DFT results

The reaction C6H15Si* + H2 → C6H16Si + H* at a full inhibitor layer of butyl(dimethylamino)dimethylsilane (bound by SiMe2(nBu)(NMe2) + H* → SiC6H15* + C2H7N; 0.7 per nm²) on amorphous SiO2 with a methylated surface, used as a model of SiOCH, having 2.8 Si-CH3 and 1.4 OH per square nanometer (1.45 nm² cell) was studied in r2SCAN+rVV10 (remark: this method missed its lab check on layers' densities and losses; one patch of a glass that a learned potential made; the slab may have a lower form), where its barrier height measured from the adsorbed state equals 2.58 eV, its apparent activation energy relative to the separated reactants equals 2.55 eV, its adsorbed-product state energy with respect to the isolated reactants equals 1.08 eV, its energy of the separated products relative to the separated reactants equals 1.66 eV and its gaseous product desorption energy equals 0.58 eV.

Within HSE06-D3(BJ)//r2SCAN+rVV10 with a ωB97M-V cluster correction, the reaction Br* + H* → HBr(g) (recombinative desorption) at the two atoms of one dimer (Si-Br and Si-H) on silicon (001)-2x1 passivated with chlorine except at the sites involved (2.36 nm² cell) (remark: r2SCAN+rVV10 missed its lab check on barriers; the saddle may be that of another motion) is found to have an activation energy of 2.58 eV, an E(TS) − E(adsorbed products) of 0.12 eV and an overall ΔE‡ including the desorption step (greatest rise from any state to any that follows it) of 3.17 eV.